- interstitial H near the interface of nitrided SiO2 on Si(110), amorphous SiO2 layer, 0.5 Å away from interface 1, bonded to 1 nitrogen when the charge is +1 and to 1 silicon when it is -1: DFT (r2SCAN) (remark: one site in one model; a metastable level in HSE06; the H stays a proton, with its electrons on the stack's own atoms; the same calculation in HSE06 missed its lab check) 0/-1 trap level above the silicon valence band edge 0.70 eV